compound  symmetry  system  method  E_vac − E_CBM [eV]
Cu2GaAlSe2S2  C2  (110) surface, ending in Se over Al, from the bulk band edges  DFT-HSE06  3.68